First-principles data

| Compound | Space group | System | Theory | Remark | Result | experimental value |
|---|---|---|---|---|---|---|
| Co<sub>2</sub>PtNi<sub>3</sub> | P3m1 | (0001) biaxial strain, ε<sub>∥</sub> = -3.6%, ε<sub>⊥</sub> = 0 | WC | - | net spin moment 0.90 Bohr magnetons per atom | - |
| Al<sub>5</sub>Sb<sub>3</sub>Te<sub>3</sub> | Pmm2 | +0.5% biaxial strain parallel to (001) | r2SCAN | - | calculated energy band gap 1.14 eV | - |
| GaSc<sub>2</sub>N<sub>3</sub> | Cmcm | (100) biaxial strain, ε<sub>∥</sub> = +3%, ε<sub>⊥</sub> = 0 | PBEsol | - | average in-plane stress (σ<sub>xx</sub> + σ<sub>yy</sub>)/2 (tensile > 0) 10.38 GPa | - |
| MnB | I41/amd | - | r2SCAN | - | a 2.961 Å; c lattice constant 15.31 Å; ρ<sub>calc</sub> 6.505 g/cm³; average distance from each atom to its closest neighbor 1.993 Å | MnB (FeB type, Pnma): density 6.37 g/cm³ (X-ray density, X-ray diffraction) |
| TiInCl<sub>6</sub> | R-3 | - | LDA | - | heat of formation -1.57 eV/atom | - |
| WMo<sub>2</sub>S<sub>6</sub> | - | free-standing 2D crystal, strained +1.5% along both in-plane axes | rev-vdW-DF2 | - | hole effective mass m<sub>h</sub>* harmonically averaged over directions 2.563 m_0 | - |
| Os<sub>2</sub>Fe<sub>4</sub>GaSn | Amm2 | +2.4% biaxial strain parallel to (010) | PBEsol | - | N(E) within ~0.2 eV of E<sub>F</sub> 0.934 states/eV per atom; electron spin polarization in an energy window around E<sub>F</sub> -7.06 %; highest spin moment of any atom 2.323 μ_B; strain energy 15.29 meV/atom; average in-plane stress (σ<sub>xx</sub> + σ<sub>yy</sub>)/2 (tensile > 0) 7.657 GPa | - |
| Mn<sub>3</sub>Se<sub>4</sub> | P6<sub>3</sub>/m | - | PBEsol | - | N(E) within ~0.4 eV of E<sub>F</sub> 0.715 states/eV per atom; electron spin polarization in an energy window around E<sub>F</sub> -10.49 %; highest spin moment of any atom 2.795 μ_B | - |
| GeSiO4 | P-421m | -0.8% biaxial strain in the (001) plane | AM05 | - | calculated energy band gap 3.27 eV | - |
| Ag<sub>2</sub>SnS<sub>2</sub>Te | Cmc2<sub>1</sub> | - | MS0 | - | calculated minimum direct band gap 0.444 eV | - |
| CsNaBr<sub>2</sub> | P4/nmm | with the lattice vectors of CsAgBr<sub>2</sub> | r2SCAN | - | calculated minimum direct band gap 5.011 eV | - |
| Hg<sub>2</sub>SiGe<sub>2</sub> | Cm | with the lattice vectors of Sn<sub>2</sub>SiGe<sub>2</sub> | PBEsol | - | N(E) within ~0.2 eV of E<sub>F</sub> 0.398 states/eV per atom | - |
| Mo<sub>4</sub>CrSi<sub>3</sub> | I4/mcm | -1% biaxial strain parallel to (100) | PBEsol | - | cell volume per atom 13.4 Å³ per atom | - |
| Cu2MnI4 | Fmm2 | - | r2SCAN | - | hole effective mass m<sub>h</sub>* harmonically averaged over directions 0.828 m_0; highest spin moment of any atom 4.402 μ_B | - |
| Na<sub>6</sub>CdSn<sub>2</sub> | C2/m | P = 4 GPa | r2SCAN | - | N(E) within ~0.2 eV of E<sub>F</sub> 0.099 states/eV per atom | - |
| Al<sub>2</sub>In<sub>4</sub>SbPAs<sub>4</sub> | Cm | - | MACE-MPA-0 (machine-learned potential) | - | lowest zone-center optical phonon frequency (negative if imaginary) 49.54 1/cm | - |
| PtSn<sub>4</sub> | Ccce | [100] axis strained uniaxially by +1% | r2SCAN | - | ρ<sub>calc</sub> 9.261 g/cm³; average distance from each atom to its closest neighbor 2.810 Å; shortest Pt–X distance (X in the first shell) 2.810 Å; longest Pt bond length in the first coordination shell 2.815 Å; average transverse strain -0.269 % | - |
| Na<sub>4</sub>AlGaF<sub>10</sub> | C2/m | - | HSE06 | - | threshold energy for strong absorption (10 per micrometer) 9.268 eV; spectral reflectance at 589 nm 1.808 %; RI at 589 nm 1.311; Im(ñ) at 589 nm 0.000; RI at 193 nm 1.363; Im(ñ) at 193 nm 0.000 | - |
| Hf<sub>2</sub>TiNiSi<sub>4</sub> | Pmm2 | - | LDA | doubtful: it includes the strain energy of another functional's geometry | heat of formation -0.52 eV/atom | - |
| GeTiO<sub>3</sub> | P4mm | - | HSE06 | - | cell volume per atom 12.8 Å³ per atom | - |
| UPdCu<sub>4</sub> | F-43m | - | SevenNet-l3i5 (machine-learned potential) | - | heat of formation -0.09 eV/atom | - |
| MgZn2HgS4 | I-4 | - | PBEsol | - | heat of formation -0.82 eV/atom | - |
| SrAlBi<sub>2</sub> | P4/mmm | - | WC | - | calculated energy band gap 0.00 eV | - |
| Ge<sub>2</sub>Ga<sub>2</sub>Se<sub>5</sub> | P-3m1 | - | vdW-DF-C09 | - | cell volume per atom 22.0 Å³ per atom | - |
| CGa4Cl6O | R3m | - | HSE06+D3 | - | calculated energy band gap 3.67 eV | - |
| CoNiAl2 | P21/m | on the lattice of CoNiSi2 | LDA | - | N(E) within ~0.2 eV of E<sub>F</sub> 0.684 states/eV per atom | - |
| CdMgO2 | I-42d | - | SCAN | - | effective mass of electrons 0.27 m_0 | - |
| Ag<sub>7</sub>Zn<sub>3</sub> | C2/m | - | r2SCAN | - | cell volume per atom 16.3 Å³ per atom | - |
| C<sub>22</sub>H<sub>15</sub>F<sub>2</sub>O<sub>6</sub>P | P1 | - | rVV10 | - | B<sub>0</sub> 11 GPa | - |
| AgGe2Te3 | C2/c | - | SCAN+rVV10 | - | N(E) within ~0.4 eV of E<sub>F</sub> 0.438 states/eV per atom | - |
| MgLa<sub>2</sub>SnO<sub>6</sub> | R-3 | - | mBEEF | - | calculated minimum direct band gap 5.047 eV | - |
| Ag2CdSiSe2Te2 | Fmm2 | -1% biaxial strain in the (001) plane | HSE06 | - | calculated energy band gap 0.89 eV | - |